Simulation summary

Task: estimate the an optimally tuned hybrid (PBE-based, with a spin-orbit correction) result for tetragonal Al<sub>2</sub>SiTe (space group I-42d).
Answer: theoretical direct–fundamental bandgap difference (optimally tuned hybrid functional) 0.00 eV